DFT results

With r2SCAN, we obtain for YSb3Te6 [No. 160] a magnetization M of 0.00 Bohr magnetons per atom.

Calculations on Ti8O9 [No. 12] with r2SCAN yield a magnetization M of 0.00 Bohr magnetons per atom.